Calculated properties

PdIr2Sc4 [R-3m] by r²SCAN → fraction of the positive contribution to thermal expansion canceled by modes with negative Grüneisen parameters at 300 K (r2SCAN) 0.00 %, mean linear thermal expansion coefficient at 300 K within the full quasi-harmonic approximation (r2SCAN) 9.7 ×10⁻⁶ K⁻¹, thermal expansion mismatch (r2SCAN mean α_L at 300 K vs. 21 × 10⁻⁶/K) 11.7 ×10⁻⁶ K⁻¹
Ni4Nb4Si7 [I4/mmm] by r²SCAN → fraction of the positive contribution to thermal expansion canceled by modes with negative Grüneisen parameters at 300 K (r2SCAN) 0.00 %, mean linear thermal expansion coefficient at 300 K within the full quasi-harmonic approximation (r2SCAN) 8.6 ×10⁻⁶ K⁻¹, thermal stress coefficient on Si (CTE from r2SCAN) 2.32 MPa/K
Ni2Ir [Cmcm] by r²SCAN → fraction of the positive contribution to thermal expansion canceled by modes with negative Grüneisen parameters at 300 K (r2SCAN) 0.00 %, mean linear thermal expansion coefficient at 300 K within the full quasi-harmonic approximation (r2SCAN) 10.5 ×10⁻⁶ K⁻¹
TiAl10Ba3O20 [C2/m] by r²SCAN → fraction of the positive contribution to thermal expansion canceled by modes with negative Grüneisen parameters at 300 K (r2SCAN) 4 %, mean linear thermal expansion coefficient at 300 K within the full quasi-harmonic approximation (r2SCAN) 5.7 ×10⁻⁶ K⁻¹, isochoric thermal pressure coefficient γ_V over the range 300 to 1000 K from r²SCAN 2.75 MPa/K
Pd4Gd3 [R-3] by r²SCAN → fraction of the positive contribution to thermal expansion canceled by modes with negative Grüneisen parameters at 300 K (r2SCAN) 1 %, mean linear thermal expansion coefficient at 300 K within the full quasi-harmonic approximation (r2SCAN) 13.3 ×10⁻⁶ K⁻¹
Sm5Ir2Tl [I4/mcm] by r²SCAN → fraction of the positive contribution to thermal expansion canceled by modes with negative Grüneisen parameters at 300 K (r2SCAN) 0.00 %, mean linear thermal expansion coefficient at 300 K within the full quasi-harmonic approximation (r2SCAN) 14.9 ×10⁻⁶ K⁻¹
Nb3TiB8 [P6/mmm] by r²SCAN → fraction of the positive contribution to thermal expansion canceled by modes with negative Grüneisen parameters at 300 K (r2SCAN) 0.00 %, mean linear thermal expansion coefficient at 300 K within the full quasi-harmonic approximation (r2SCAN) 6.0 ×10⁻⁶ K⁻¹
NbBO4 [I41/amd] by r²SCAN → fraction of the positive contribution to thermal expansion canceled by modes with negative Grüneisen parameters at 300 K (r2SCAN) 3 %, mean linear thermal expansion coefficient at 300 K within the full quasi-harmonic approximation (r2SCAN) 3.4 ×10⁻⁶ K⁻¹, isochoric thermal pressure coefficient γ_V over the range 300 to 1000 K from r²SCAN 3.84 MPa/K